DFT-HSE06 run on Cs2AuAs in Cmcm finished: B0 = 17 GPa
DFT-PBEsol run on SrSiAs2 in I-42d finished: B0 = 49 GPa
r2SCAN+D3(BJ) run on TaNbPdS6 in Cm finished: B0 = 48 GPa
DFT-HSE06 run on Sc9ZrIn2 in P4/mmm finished: B0 = 65 GPa